We ran optB88-vdW//rev-vdW-DF2 on the Ir(CH2CHCH2)(CO)2* → Ir(CH2CHCH2)(CO)* + CO* reaction on silicon-terminated IrSi(011) (axes b < a < c) (remark: the same calculation in rev-vdW-DF2 missed its lab check; the barrier may be too low, as DFT didn't follow the whole path) and found that its barrier height from the adsorbed reactant to the transition state is 0.57 eV.